compound	symmetry	case	method	remark	result	observed
Rh$_6$MgSb$_4$	P$\bar{6}$m2, no. 187	-	r²SCAN	-	volume 17.8 Å³/atom	-
vacancy-ordered double perovskite cesium hexabromopalladate(IV)	-	-	an optimally tuned hybrid with spin-orbit coupling	-	calculated band gap 2.63 eV	band gap 1.6 eV
Bi$_3$Ba$_4$Li$_2$	I4/mmm, no. 139	-	r²SCAN	-	volume 36.8 Å³/atom	-
SnNi$_2$Te	P$\bar{6}$m2, no. 187	-	r²SCAN	-	magnetic moment 0.00 μB/atom	-
ZnPb$_2$F$_6$	I4/mmm, no. 139	-	HSE06	-	calculated least direct gap 6.20 eV	-
BaLi$_2$As$_2$	I4/mmm, no. 139	-	HSEsol	-	magnetic moment 0.00 μB/atom	-
TiFe$_2$LiO$_6$	P1, no. 1	-	r²SCAN	-	formation energy -2.16 eV/atom	-
K3FeO4	I-42m	-	r²SCAN	-	density 2.65 g/cm³; cohesive energy 3.86 eV/atom	-
CuTlTe	Pnma, no. 62	-	HSE06	-	calculated band gap 0.78 eV	-
Sr2ZrGeO6	Fm-3m	-	r²SCAN	-	volume 12.4 Å³/atom	-
Ir$_2$Ca$_5$N$_6$	I4/mmm, no. 139	-	r²SCAN	-	volume 15.5 Å³/atom	-
MnSc2O2I4	P-4m2	-	r²SCAN+rVV10	-	formation energy -2.08 eV/atom	-
Te$_8$IBr	P1, no. 1	-	optB86b-vdW	-	density 5.66 g/cm³; energy above competing phases 94 meV/atom	-
Fe$_3$Cl$_8$	C2, no. 5	-	r²SCAN	-	largest atomic moment 3.70 μB; magnetisation 0.26 T	-
TiMnLiO$_4$	C2/c, no. 15	-	r²SCAN+U	-	magnetic moment 0.00 μB/atom	-
distorted infinite-layer FeCaO$_2$	-	double counting: following, kelvin: 600	PBEsol+DMFT at 600 K, paramagnetic	-	gap of the paramagnet by DMFT 2.2 eV; paramagnet's largest lasting local moment along one axis by DMFT 3.8 μB; largest instantaneous local moment along one axis by DMFT 3.84 μB	-
platinum difluoride (PtF$_2$)	Immm, no. 71	-	r²SCAN+rVV10	-	formation energy -1.07 eV/atom	-
CeYB8	Cmmm	-	r²SCAN	the magnetic order is undecided	magnetic moment 0.00 μB/atom	-
NiCo$_2$Si	F$\bar{4}$3m, no. 216	-	r²SCAN	-	magnetic moment 0.89 μB/atom	-
ferric molybdate (Fe$_2$Mo$_3$O$_{12}$)	R32, no. 155	-	r²SCAN+U	-	magnetic moment 0.00 μB/atom	-
PbGeS$_3$	P2$_1$/c, no. 14	-	PBE	-	formation energy -0.45 eV/atom	-
GePN$_3$	Pna2$_1$, no. 33	-	r²SCAN+rVV10	-	formation energy -0.33 eV/atom	-
B2 GaRh(211)	-	-	r²SCAN	-	work function 4.52 eV	-
Mn3V2SbO12	Cc	-	a test of r²SCAN+U's magnetic order (no splitting calculated)	-	mean altermagnetic splitting in HSE06 0.000 eV	-
Pb2F7	I4/m	-	r²SCAN+rVV10	-	magnetic moment 0.00 μB/atom	-
CrZrGe	Pnma, no. 62	-	r²SCAN	-	formation energy -0.58 eV/atom	-
Cs2ZnSiTe4	I-42m	-	r²SCAN	-	volume 37.5 Å³/atom	-
La$_3$Li$_2$Rb$_4$H$_{11}$	I4mm, no. 107	-	PBE	-	magnetic moment 0.00 μB/atom	-
YCd2	P-3m1	-	r²SCAN	-	bulk modulus 62 GPa	-
Ir2Si	Fm-3m	-	r²SCAN	-	density 15.52 g/cm³; cohesive energy 6.84 eV/atom; states at Fermi level 0.78 per eV per atom	Ir2Si (Pnma): density 17.066 g/cm³ (X-ray)
columbite nickel niobate	-	-	a test of r²SCAN+U's magnetic order (no splitting calculated)	-	mean altermagnetic splitting in HSE06 0.000 eV	-
PrFeCo4	P-6m2	-	r²SCAN	-	volume 14.7 Å³/atom	-